First-principles data

At the r2SCAN meta-GGA level, Al2Ta6O11 in P-3m1 shows a mean linear thermal expansion coefficient at 300 K within the full quasi-harmonic approximation (r2SCAN) of 4.0 ×10⁻⁶ K⁻¹, a degree of cancellation of the positive thermal expansivity contribution by negative-γ phonon modes at T = 300 K (r2SCAN meta-GGA) of 2 % and a κ_lat/α_linear (r2SCAN, 300 K) of 6.32 MW/m.
According to r²SCAN+rVV10, CaY4BiSe4 in I4/m has an average volume per atom of 25.4 Å³ per atom.
According to r2SCAN meta-GGA, orthorhombic Rb₂TlCdGaSe₄ in P2₁2₁2₁ has a magnetic moment of 0.00 Bohr magnetons per atom.
According to r2SCAN meta-GGA, the tetragonal Cu₆Zn₆Ge(112) surface in I4/mmm has a specific surface energy of 1.09 J/m^2.
At the r²SCAN+rVV10 level, the cubic AgTe(111) surface in Fm-3m shows a specific surface energy of 0.64 J/m^2.
At the r²SCAN+D4 level, orthorhombic SbOF in P2₁2₁2₁ shows an incompressibility of 18 GPa.
According to r2SCAN meta-GGA, orthorhombic MnFe₂B₄ in Immm has an enthalpy of formation of -0.28 eV/atom.
At the phonons at Γ and the response to a field (r²SCAN+rVV10) level, rhombohedral Ge₄Te₃S in R-3m (temperature: 600, bands: hse06, carriers: electrons, doping: 19) shows an εs (AMSET input) of 31.9 and an effective phonon energy for polar optical scattering of 21 meV.
At the r2SCAN meta-GGA level, the (21-30) surface of MnSe in P63mc shows a specific surface energy of 0.49 J/m^2.
At the r²SCAN+rVV10 level, Sc2CoNi in Fm-3m shows an enthalpy of formation of -0.39 eV/atom.
According to r2SCAN meta-GGA, Cs8TlPb6BiO12 in R3 (temperature: 300) has a max. principal κL (300 K, BTE, r2SCAN) of 0.65 W/(m K), a r2SCAN-BTE orientationally averaged lattice thermal conductivity at 300 K in the isotopically pure limit of 0.65 W/(m K), a τ_4ph⁻¹/τ_tot⁻¹ for heat-carrying modes (r2SCAN-BTE, T = 300 K) of 16.2 %, a MFP below which phonons contribute 50% of κ_lat at 300 K (r²SCAN, BTE) of 21.9 nm, an a-axis lattice thermal conductivity at 300 K (r2SCAN, phonon BTE) of 0.64 W/(m K) and a κL along b at 300 K (r2SCAN, phonon BTE) of 0.64 W/(m K).
At the anisotropic Eliashberg theory in r²SCAN level, cubic Sc₄O₃N in Pm-3m (spin-orbit: if heavy) shows a Tc (anisotropic Eliashberg, r2SCAN, any SOC correction included) of 4.9 K.